Computed values

crystal, space group, functional, density [g/cm³], energy above competing phases [meV/atom], cohesive energy [eV/atom], experiment
PbF2 (plumbous fluoride), "P42/mnm, tetragonal", DFT-r2SCAN, 6.64, 95, 3.99, "PbF2 (phase not stated): density = 8.37 g/cm³ (293 K), cohesive energy = 244.2 kcal/mol"